Simulation summary

Calculations on Mg4ZnO5 (C2/m) with r²SCAN yield a heat of formation of -2.69 eV atom⁻¹. Calculations on Ba4Bi3 (I-43d) with r²SCAN yield a heat of formation of -1.16 eV atom⁻¹. With r²SCAN+rVV10, we obtain for monoclinic TaNdO4 (P21/c) a heat of formation of -3.53 eV atom⁻¹. Calculations on Na2Bi2Al2O7 (P-3) with r²SCAN yield a heat of formation of -2.18 eV atom⁻¹. With GGA-PBE, we obtain for trigonal TaInF6 (P-31c) a heat of formation of -2.94 eV atom⁻¹. Calculations on rhombohedral BeLiAs (R-3m) with r²SCAN yield a heat of formation of -0.54 eV atom⁻¹. With r²SCAN, we obtain for K2MnAsF (P4/nmm) a heat of formation of -1.54 eV atom⁻¹. Calculations on monoclinic Cu2SiTe3 (Cc) with r²SCAN yield a heat of formation of -0.11 eV atom⁻¹.